Simulation summary

Crystal, Symmetry, Method, Result
BaVOF4, Fdd2, r²SCAN+U, bulk modulus 53 GPa
GdPd2Si2, I4/mmm, r²SCAN, volume 17 Å³/atom
Sc2Ru3Ga5, C2/c, r²SCAN, formation energy -0.5 eV/atom
Y3Rh4In, P4/mmm, r²SCAN, states at the Fermi level 0.41 per eV per atom
Nb2Ru3In, P4/mmm, r²SCAN, states at the Fermi level 0.64 per eV per atom
C13H12N4O2S2, P-1, r²SCAN+rVV10, mean Bader basin volume (C) 9.1 Å³; mean Bader basin volume (H) 6.0 Å³; mean Bader basin volume (O) 13.2 Å³; mean Bader basin volume (N) 15.2 Å³; mean Bader basin volume (S) 24.7 Å³
MoF5, Pbcm, r²SCAN+U+rVV10, mean Bader charge (Mo) 2.98 e; mean Bader charge (F) -0.60 e
silver dimolybdate, C2/m, r²SCAN, nearest neighbours (Mo–O) 1.75 Å; nearest neighbours (Ag–O) 2.34 Å